1. ordered In₀.₅Ga₀.₅Sb (Ima2): PBEsol+D3 formation enthalpy -0.08 eV per atom
2. TaW2Mo2C5 (P3m1), P3m1 order with 7% unlike pairs: DFT-LDA (remark: doubtful: it includes the strain energy of another functional's geometry) formation enthalpy -0.29 eV per atom
3. ordered Hf₀.₅Zr₀.₂₅Ti₀.₂₅S₂ (P2/m): DFT-LDA (remark: doubtful: it includes the strain energy of another functional's geometry) formation enthalpy -1.62 eV per atom
4. ilmenite-type MgGeO3 (R-3): GGA-PBEsol formation enthalpy -2.27 eV per atom [measured: MgGeO3 (phase not stated): formation enthalpy -1208.3 kJ/mol (298 K)]
5. YNiAl (P6̄2m): WC (remark: doubtful: it includes the strain energy of another functional's geometry) formation enthalpy -0.62 eV per atom
6. TaMoN₂ (P3̄m1): DFT-LDA (remark: doubtful: it includes the strain energy of another functional's geometry) formation enthalpy -1.07 eV per atom
7. Sr₂ZrMnO₆ (Fm3̄m): PBE+U formation enthalpy -3.12 eV per atom
8. ordered Ga₀.₅Al₀.₅P₀.₅Sb₀.₅ (P3m1): GGA-PBEsol formation enthalpy -0.17 eV per atom
9. ordered Mg₀.₅Hg₀.₅Te₅ (C2/m): SevenNet-l3i5 (machine-learned potential) formation enthalpy -0.11 eV per atom
10. Sn₄C₃Ge (P4̄3m): PBE+D3(BJ) formation enthalpy 0.85 eV per atom
11. MgZn₅S₃Se₃ (Pm): MACE-MPA-0 (machine-learned potential) formation enthalpy -0.84 eV per atom
12. V₄CN₃ (Pm3̄m): PET-OMat-S (machine-learned potential) formation enthalpy -0.89 eV per atom
13. petedunnite (CaZnSi2O6) (C2/c): DFT-LDA (remark: doubtful: it includes the strain energy of another functional's geometry) formation enthalpy -2.92 eV per atom
14. CuNbO₃ (C2/m): PBE+D2 (remark: doubtful: it includes the strain energy of another functional's geometry) formation enthalpy -1.90 eV per atom
15. ordered Ga₀.₇₅Al₀.₂₅As₀.₅Sb₀.₅ (R3m): MACE-MPA-0 (machine-learned potential) formation enthalpy -0.23 eV per atom
16. paratellurite (TeO₂): GGA-PBEsol formation enthalpy -1.12 eV per atom [measured: formation enthalpy -316.3 kJ/mol (tetragonal, 298 K)]
17. BaCd₂Cr₆O₁₂ (P6̄): PBE+U formation enthalpy -2.21 eV per atom
18. TiMo₃Fe₈ (P3m1): r2SCAN meta-GGA (remark: doubtful: it includes the strain energy of another functional's geometry) formation enthalpy 0.37 eV per atom
19. ordered Ta₀.₂Nb₀.₈C (P6̄m2): PET-OMAD-S (machine-learned potential) formation enthalpy -0.25 eV per atom
20. Li₃La (Fm3̄m): PET-OMat-S (machine-learned potential) formation enthalpy 0.19 eV per atom
21. In₂AlP₂As (P3m1): GGA-PBE formation enthalpy -0.31 eV per atom
22. MgLu2Ga (Fm-3m): GGA-PBEsol formation enthalpy -0.30 eV per atom
23. Ni₂GaBi (Pmn2₁): MACE-MPA-0 (machine-learned potential) formation enthalpy -0.13 eV per atom
24. CdSnTe₂ (P6̄m2): r²SCAN+rVV10 formation enthalpy -0.15 eV per atom
25. MoCo₂ (Fd3̄m): DFT-LDA (remark: doubtful) formation enthalpy -0.06 eV per atom
26. Sb2Ge2Se2S3 (P3m1): PET-OMat-S (machine-learned potential) (remark: doubtful: it includes the strain energy of another functional's geometry) formation enthalpy -0.22 eV per atom
27. TlBiI4 (Cmmm): revPBE+D3(BJ) formation enthalpy -0.77 eV per atom
28. ordered Sr₀.₅Ca₀.₅RuO₃ (I4̄2m): DFT-LDA formation enthalpy -2.21 eV per atom
29. ZrSn₄S₁₀ (P3̄m1): DFT-LDA (remark: doubtful: it includes the strain energy of another functional's geometry) formation enthalpy -0.74 eV per atom
30. ordered Ta₀.₅Nb₀.₅As₀.₃₇₅P₀.₆₂₅ (Pm): GGA-PBE formation enthalpy -0.86 eV per atom
31. ordered Ga₀.₅Al₀.₅Ni (Fm3̄m): GGA-PBE formation enthalpy -0.51 eV per atom
32. NaCoF3 (Cmcm): GGA-PBEsol formation enthalpy -2.07 eV per atom